DFT results

orthorhombic ordered In0.5Al0.5P0.5As0.5 (P2221) was studied in PET-OMAD-S (machine-learned potential), where its arithmetic mean of the Voigt and Reuss shear moduli equals 31.17 GPa, its VRH Young's modulus equals 80.86 GPa, its Poisson's ratio (Voigt–Reuss–Hill average) equals 0.297, its empirically estimated Vickers hardness equals 4.707 GPa, its aggregate compressional wave velocity VP equals 5.023 km/s and its speed of sound (shear waves, polycrystal) equals 2.699 km/s.